Fe1 Pd3 Sc4 in P4/mmm, tetragonal | DFT (r2SCAN) | plasma frequency 5.29 eV | rms band velocity at the Fermi level 5.21 ×10⁵ m/s | ρλ 10.4 ×10⁻¹⁶ Ω m² | minimum plasma frequency 4.65 eV | maximum plasma energy ħω_p 5.58 eV | ρ × λ (best axis) 8.72 ×10⁻¹⁶ Ω m²
Hf4 In5 Mg1 in P4/mmm, tetragonal | DFT (r2SCAN) | plasma frequency 4.31 eV | rms band velocity at the Fermi level 5.72 ×10⁵ m/s | ρλ 16.3 ×10⁻¹⁶ Ω m² | minimum plasma frequency 2.83 eV | maximum plasma energy ħω_p 4.88 eV | ρ × λ (best axis) 12.9 ×10⁻¹⁶ Ω m²